Simulation summary

DD-RSH-CAM run on AlGa3P4 in P-43m, Ge at the P position (Ge_P), an ordered alloy finished: nearest-neighbour distance dNN of Ge (neighbour: Ga), charge +1 = 2.44 Å, off-centre displacement of the Ge atom at charge +1 = 0.08 Å, nearest-neighbour distance dNN of Ge (neighbour: Ga), charge 0 = 2.41 Å, off-centre displacement of the Ge atom at charge 0 = 0.10 Å, nearest-neighbour distance dNN of Ge (neighbour: Ga), charge -1 = 2.39 Å, off-centre displacement of the Ge atom at charge -1 = 0.02 Å